{"formula": "Ga2 Zr3", "sg": "No. 127", "case": "(100) surface, film 7.3 angstroms in thickness", "xc": "r²SCAN", "density of states within about 0.2 eV of the Fermi energy [states/eV per atom]": 1.311}
{"formula": "Mo1 Ni4 V1", "sg": "No. 12", "case": "(100) surface, film 8.4 angstroms in thickness", "xc": "PBEsol", "density of states within about 0.2 eV of the Fermi energy [states/eV per atom]": 1.002}